crystal & space group & case & theory & remark & result \\
\hline
rutile GeO2 & P42/mnm & Ru on Ge's site, in its lowest form at each charge & HSE06 & the supercell may bias an open shell's anisotropy; not checked against measurements & change in formation energy at a hydrostatic volume change of -1.5% (charge -1, Fermi level at the valence band top) 139 meV; change in formation energy at a hydrostatic volume change of +1.5% (charge -1, Fermi level at the valence band top) -130 meV; change in formation energy at -2% biaxial strain in the (001) plane (charge -1, Fermi level at the valence band top) 181 meV; change in formation energy at +2% biaxial strain in the (001) plane (charge -1, Fermi level at the valence band top) -88 meV; change in formation energy at -1% strain under uniaxial stress along [100] (charge -1, Fermi level at the valence band top) 24 meV; change in formation energy at +1% strain under uniaxial stress along [100] (charge -1, Fermi level at the valence band top) -13 meV \\
wurtzite AlN & P63mc & Sr at the Al position (Sr_{Al}), in its lowest form at each charge & HSE06 & not checked against measurements & change in formation energy at a hydrostatic volume change of -1.5% (charge +1, Fermi level at the valence band top) 325 meV; change in formation energy at a hydrostatic volume change of +1.5% (charge +1, Fermi level at the valence band top) -319 meV; change in formation energy at -2% biaxial strain in the (001) plane (charge +1, Fermi level at the valence band top) 454 meV; change in formation energy at +2% biaxial strain in the (001) plane (charge +1, Fermi level at the valence band top) -490 meV; change in formation energy at -1% strain under uniaxial stress along [100] in the most favourable orientation (charge +1, Fermi level at the valence band top) 72 meV; change in formation energy at +1% strain under uniaxial stress along [100] in the most favourable orientation (charge +1, Fermi level at the valence band top) -90 meV \\
beta-Ga2O3 & C2/m & Ti–O defect pair (Ti_{Ga}–O_{i}), in its lowest form at each charge & HSE06 & the pair may not be bound; the supercell may bias an open shell's anisotropy; not checked against measurements & change in formation energy at a hydrostatic volume change of -1.5% (charge +2, Fermi level at the valence band top) 158 meV; change in formation energy at a hydrostatic volume change of +1.5% (charge +2, Fermi level at the valence band top) -154 meV; change in formation energy at -2% biaxial strain in the (001) plane (charge +2, Fermi level at the valence band top) 265 meV; change in formation energy at +2% biaxial strain in the (001) plane (charge +2, Fermi level at the valence band top) -51 meV; change in formation energy at -1% strain under uniaxial stress along [100] (charge +2, Fermi level at the valence band top) 1 meV; change in formation energy at +1% strain under uniaxial stress along [100] (charge +2, Fermi level at the valence band top) 4 meV \\
beta-Si3N4 & P63/m & P–vacancy defect pair (P_{Si}–V_{N}), in its lowest form at each charge & HSE06 & the supercell may bias an open shell's anisotropy; not checked against measurements & change in formation energy at a hydrostatic volume change of -1.5% (charge -3, Fermi level at the valence band top) 198 meV; change in formation energy at a hydrostatic volume change of +1.5% (charge -3, Fermi level at the valence band top) -230 meV; change in formation energy at -2% biaxial strain in the (001) plane (charge -3, Fermi level at the valence band top) -8 meV; change in formation energy at +2% biaxial strain in the (001) plane (charge -3, Fermi level at the valence band top) -234 meV; change in formation energy at -1% strain under uniaxial stress along [100] in the most favourable orientation (charge -3, Fermi level at the valence band top) -62 meV; change in formation energy at +1% strain under uniaxial stress along [100] in the most favourable orientation (charge -3, Fermi level at the valence band top) -67 meV \\
HfSiO4 & I41/amd & B on Si's site, in its lowest form at each charge & HSE06 & not checked against measurements & change in formation energy at a hydrostatic volume change of -1.5% (charge -1, Fermi level at the valence band top) -144 meV; change in formation energy at a hydrostatic volume change of +1.5% (charge -1, Fermi level at the valence band top) 131 meV; change in formation energy at -2% biaxial strain in the (001) plane (charge -1, Fermi level at the valence band top) -210 meV; change in formation energy at +2% biaxial strain in the (001) plane (charge -1, Fermi level at the valence band top) 111 meV; change in formation energy at -1% strain under uniaxial stress along [100] in the most favourable orientation (charge -1, Fermi level at the valence band top) -44 meV; change in formation energy at +1% strain under uniaxial stress along [100] in the most favourable orientation (charge -1, Fermi level at the valence band top) 33 meV \\
Ag & Fm-3m & S on Ag's site & PBEsol & this method missed its lab check & change in formation energy at a hydrostatic volume change of -1.5% 11 meV; change in formation energy at a hydrostatic volume change of +1.5% -11 meV; change in formation energy at -2% biaxial strain in the (111) plane 17 meV; change in formation energy at +2% biaxial strain in the (111) plane -1 meV; change in formation energy at -1% strain under uniaxial stress along [100] 0 meV; change in formation energy at +1% strain under uniaxial stress along [100] -3 meV \\
Si-I & - & Al–N defect pair (Al_{Si}–N_{Si}), in its lowest form at each charge & HSE06 & - & change in formation energy at a hydrostatic volume change of -1.5% (charge 0) -213 meV; change in formation energy at a hydrostatic volume change of +1.5% (charge 0) 202 meV; change in formation energy at -2% biaxial strain in the (001) plane in the most favourable orientation (charge 0) -376 meV; change in formation energy at +2% biaxial strain in the (001) plane in the most favourable orientation (charge 0) 322 meV; change in formation energy at -1% strain under uniaxial stress along [110] in the most favourable orientation (charge 0) -88 meV; change in formation energy at +1% strain under uniaxial stress along [110] in the most favourable orientation (charge 0) 75 meV \\
HfZrO4 & Pc & Al on Zr's site next to N on O's site, an ordered alloy, in its lowest form at each charge & HSE06 & the supercell may bias an open shell's anisotropy; not checked against measurements & change in formation energy at a hydrostatic volume change of -1.5% (charge +1, Fermi level at the valence band top) 18 meV; change in formation energy at a hydrostatic volume change of +1.5% (charge +1, Fermi level at the valence band top) -36 meV; change in formation energy at -2% biaxial strain in the (001) plane (charge +1, Fermi level at the valence band top) -37 meV; change in formation energy at +2% biaxial strain in the (001) plane (charge +1, Fermi level at the valence band top) -77 meV; change in formation energy at -1% strain under uniaxial stress along [100] (charge +1, Fermi level at the valence band top) -4 meV; change in formation energy at +1% strain under uniaxial stress along [100] (charge +1, Fermi level at the valence band top) -7 meV \\
α-Al2O3 & R-3c & Cl on O's site, in its lowest form at each charge & HSE06 & not checked against measurements & change in formation energy at a hydrostatic volume change of -1.5% (charge +1, Fermi level at the valence band top) 280 meV; change in formation energy at a hydrostatic volume change of +1.5% (charge +1, Fermi level at the valence band top) -273 meV; change in formation energy at -2% biaxial strain in the (001) plane (charge +1, Fermi level at the valence band top) 625 meV; change in formation energy at +2% biaxial strain in the (001) plane (charge +1, Fermi level at the valence band top) -391 meV; change in formation energy at -1% strain under uniaxial stress along [100] in the most favourable orientation (charge +1, Fermi level at the valence band top) 102 meV; change in formation energy at +1% strain under uniaxial stress along [100] in the most favourable orientation (charge +1, Fermi level at the valence band top) -86 meV \\
A-La2O3 & - & Si–H defect pair (Si_{La}–H_{i}), in its lowest form at each charge & HSE06 & not checked against measurements & change in formation energy at a hydrostatic volume change of -1.5% (charge +2, Fermi level at the valence band top) 25 meV; change in formation energy at a hydrostatic volume change of +1.5% (charge +2, Fermi level at the valence band top) -41 meV; change in formation energy at -2% biaxial strain in the (001) plane (charge +2, Fermi level at the valence band top) -455 meV; change in formation energy at +2% biaxial strain in the (001) plane (charge +2, Fermi level at the valence band top) 429 meV; change in formation energy at -1% strain under uniaxial stress along [100] in the most favourable orientation (charge +2, Fermi level at the valence band top) 2 meV; change in formation energy at +1% strain under uniaxial stress along [100] in the most favourable orientation (charge +2, Fermi level at the valence band top) 14 meV \\
fcc Ir & - & Sc substitutional (Sc_{Ir}) & PBEsol & this method missed its lab check & change in formation energy at a hydrostatic volume change of -1.5% 95 meV; change in formation energy at a hydrostatic volume change of +1.5% -100 meV; change in formation energy at -2% biaxial strain in the (111) plane 178 meV; change in formation energy at +2% biaxial strain in the (111) plane -209 meV; change in formation energy at -1% strain under uniaxial stress along [100] 25 meV; change in formation energy at +1% strain under uniaxial stress along [100] -31 meV \\
4H-SiC & - & B–B defect pair (B_{C}–B_{Si}), in its lowest form at each charge & HSE06 & not checked against measurements & change in formation energy at a hydrostatic volume change of -1.5% (charge -1, Fermi level at the valence band top) -30 meV; change in formation energy at a hydrostatic volume change of +1.5% (charge -1, Fermi level at the valence band top) 24 meV; change in formation energy at -2% biaxial strain in the (001) plane (charge -1, Fermi level at the valence band top) -212 meV; change in formation energy at +2% biaxial strain in the (001) plane (charge -1, Fermi level at the valence band top) -42 meV; change in formation energy at -1% strain under uniaxial stress along [100] in the most favourable orientation (charge -1, Fermi level at the valence band top) -102 meV; change in formation energy at +1% strain under uniaxial stress along [100] in the most favourable orientation (charge -1, Fermi level at the valence band top) -35 meV \\
periclase (MgO) & - & B–vacancy defect pair (B_{Mg}–V_{Mg}), in its lowest form at each charge & HSE06 & not checked against measurements & change in formation energy at a hydrostatic volume change of -1.5% (charge +1, Fermi level at the valence band top) 77 meV; change in formation energy at a hydrostatic volume change of +1.5% (charge +1, Fermi level at the valence band top) -88 meV; change in formation energy at -2% biaxial strain in the (001) plane in the most favourable orientation (charge +1, Fermi level at the valence band top) 42 meV; change in formation energy at +2% biaxial strain in the (001) plane in the most favourable orientation (charge +1, Fermi level at the valence band top) -250 meV; change in formation energy at -1% strain under uniaxial stress along [110] in the most favourable orientation (charge +1, Fermi level at the valence band top) 7 meV; change in formation energy at +1% strain under uniaxial stress along [110] in the most favourable orientation (charge +1, Fermi level at the valence band top) -49 meV \\
wurtzite GaN & P63mc & Au at the Ga position (Au_{Ga}), in its lowest form at each charge & HSE06 & not checked against measurements & change in formation energy at a hydrostatic volume change of -1.5% (charge +1, Fermi level at the valence band top) 148 meV; change in formation energy at a hydrostatic volume change of +1.5% (charge +1, Fermi level at the valence band top) -143 meV; change in formation energy at -2% biaxial strain in the (001) plane (charge +1, Fermi level at the valence band top) 334 meV; change in formation energy at +2% biaxial strain in the (001) plane (charge +1, Fermi level at the valence band top) -204 meV; change in formation energy at -1% strain under uniaxial stress along [100] in the most favourable orientation (charge +1, Fermi level at the valence band top) 93 meV; change in formation energy at +1% strain under uniaxial stress along [100] in the most favourable orientation (charge +1, Fermi level at the valence band top) -23 meV \\
B1 TiC & - & vacancy on the Ti sublattice (V_{Ti}) & PBEsol & not checked against measurements & change in formation energy at a hydrostatic volume change of -1.5% -30 meV; change in formation energy at a hydrostatic volume change of +1.5% 18 meV; change in formation energy at -2% biaxial strain in the (001) plane -152 meV; change in formation energy at +2% biaxial strain in the (001) plane -32 meV; change in formation energy at -1% strain under uniaxial stress along [100] -23 meV; change in formation energy at +1% strain under uniaxial stress along [100] -2 meV \\
zinc-blende GaAs & F-43m & Sn on Ga's site, in its lowest form at each charge & HSE06 & - & change in formation energy at a hydrostatic volume change of -1.5% (charge +1, Fermi level at the valence band top) 82 meV; change in formation energy at a hydrostatic volume change of +1.5% (charge +1, Fermi level at the valence band top) -78 meV; change in formation energy at -2% biaxial strain in the (001) plane (charge +1, Fermi level at the valence band top) 207 meV; change in formation energy at +2% biaxial strain in the (001) plane (charge +1, Fermi level at the valence band top) 18 meV; change in formation energy at -1% strain under uniaxial stress along [110] (charge +1, Fermi level at the valence band top) 90 meV; change in formation energy at +1% strain under uniaxial stress along [110] (charge +1, Fermi level at the valence band top) 4 meV \\
o-HfO2 & Pca21 & N at the O position (N_{O}), in its lowest form at each charge & HSE06 & the supercell may bias an open shell's anisotropy; not checked against measurements & change in formation energy at a hydrostatic volume change of -1.5% (charge 0) 40 meV; change in formation energy at a hydrostatic volume change of +1.5% (charge 0) -38 meV; change in formation energy at -2% biaxial strain in the (001) plane (charge 0) 44 meV; change in formation energy at +2% biaxial strain in the (001) plane (charge 0) -40 meV; change in formation energy at -1% strain under uniaxial stress along [100] (charge 0) 2 meV; change in formation energy at +1% strain under uniaxial stress along [100] (charge 0) -2 meV \\
InGaZnO4 & P2/m & Si–vacancy defect pair (Si_{Ga}–V_{Ga}), with its cations ordered, in its lowest form at each charge & HSE06 & not checked against measurements & change in formation energy at a hydrostatic volume change of -1.5% (charge -2, Fermi level at the valence band top) 8 meV; change in formation energy at a hydrostatic volume change of +1.5% (charge -2, Fermi level at the valence band top) -41 meV; change in formation energy at -2% biaxial strain in the (001) plane (charge -2, Fermi level at the valence band top) 172 meV; change in formation energy at +2% biaxial strain in the (001) plane (charge -2, Fermi level at the valence band top) -359 meV; change in formation energy at -1% strain under uniaxial stress along [100] (charge -2, Fermi level at the valence band top) -12 meV; change in formation energy at +1% strain under uniaxial stress along [100] (charge -2, Fermi level at the valence band top) 1 meV \\
alpha-quartz SiO2 & P3221 & C–F defect pair (C_{Si}–F_{O}), in its lowest form at each charge & HSE06 & the supercell may bias an open shell's anisotropy; not checked against measurements & change in formation energy at a hydrostatic volume change of -1.5% (charge 0) -11 meV; change in formation energy at a hydrostatic volume change of +1.5% (charge 0) 12 meV; change in formation energy at -2% biaxial strain in the (001) plane (charge 0) -2 meV; change in formation energy at +2% biaxial strain in the (001) plane (charge 0) 10 meV; change in formation energy at -1% strain under uniaxial stress along [100] in the most favourable orientation (charge 0) -22 meV; change in formation energy at +1% strain under uniaxial stress along [100] in the most favourable orientation (charge 0) -24 meV \\
B2 NiAl & Pm-3m & Ge on Ni's site & PBEsol & not checked against measurements & change in formation energy at a hydrostatic volume change of -1.5% 126 meV; change in formation energy at a hydrostatic volume change of +1.5% -124 meV; change in formation energy at -2% biaxial strain in the (001) plane 103 meV; change in formation energy at +2% biaxial strain in the (001) plane -136 meV; change in formation energy at -1% strain under uniaxial stress along [100] 14 meV; change in formation energy at +1% strain under uniaxial stress along [100] -19 meV \\
alpha-MoSi2 & I4/mmm & Al on Si's site & PBEsol & not checked against measurements & change in formation energy at a hydrostatic volume change of -1.5% 40 meV; change in formation energy at a hydrostatic volume change of +1.5% -39 meV; change in formation energy at -2% biaxial strain in the (001) plane -19 meV; change in formation energy at +2% biaxial strain in the (001) plane 25 meV; change in formation energy at -1% strain under uniaxial stress along [100] -8 meV; change in formation energy at +1% strain under uniaxial stress along [100] 1 meV \\
zircon-type ZrSiO4 & - & vacancy–H defect pair (V_{Zr}–H_{i}), in its lowest form at each charge & HSE06 & not checked against measurements & change in formation energy at a hydrostatic volume change of -1.5% (charge -3, Fermi level at the valence band top) 188 meV; change in formation energy at a hydrostatic volume change of +1.5% (charge -3, Fermi level at the valence band top) -230 meV; change in formation energy at -2% biaxial strain in the (001) plane (charge -3, Fermi level at the valence band top) 84 meV; change in formation energy at +2% biaxial strain in the (001) plane (charge -3, Fermi level at the valence band top) -326 meV; change in formation energy at -1% strain under uniaxial stress along [100] in the most favourable orientation (charge -3, Fermi level at the valence band top) 27 meV; change in formation energy at +1% strain under uniaxial stress along [100] in the most favourable orientation (charge -3, Fermi level at the valence band top) -74 meV \\
zincblende GaP & F-43m & Ti at the Ga position (Ti_{Ga}), in its lowest form at each charge & HSE06 & not checked against measurements & change in formation energy at a hydrostatic volume change of -1.5% (charge +1, Fermi level at the valence band top) 45 meV; change in formation energy at a hydrostatic volume change of +1.5% (charge +1, Fermi level at the valence band top) -43 meV; change in formation energy at -2% biaxial strain in the (001) plane in the most favourable orientation (charge +1, Fermi level at the valence band top) 129 meV; change in formation energy at +2% biaxial strain in the (001) plane in the most favourable orientation (charge +1, Fermi level at the valence band top) 58 meV; change in formation energy at -1% strain under uniaxial stress along [110] in the most favourable orientation (charge +1, Fermi level at the valence band top) 73 meV; change in formation energy at +1% strain under uniaxial stress along [110] in the most favourable orientation (charge +1, Fermi level at the valence band top) 15 meV \\
C & Fd-3m & Ir substitutional (Ir_{C}), in its lowest form at each charge & HSE06 & - & change in formation energy at a hydrostatic volume change of -1.5% (charge +1, Fermi level at the valence band top) 586 meV; change in formation energy at a hydrostatic volume change of +1.5% (charge +1, Fermi level at the valence band top) -568 meV; change in formation energy at -2% biaxial strain in the (001) plane in the most favourable orientation (charge +1, Fermi level at the valence band top) 1539 meV; change in formation energy at +2% biaxial strain in the (001) plane in the most favourable orientation (charge +1, Fermi level at the valence band top) -1060 meV; change in formation energy at -1% strain under uniaxial stress along [110] in the most favourable orientation (charge +1, Fermi level at the valence band top) 391 meV; change in formation energy at +1% strain under uniaxial stress along [110] in the most favourable orientation (charge +1, Fermi level at the valence band top) -269 meV \\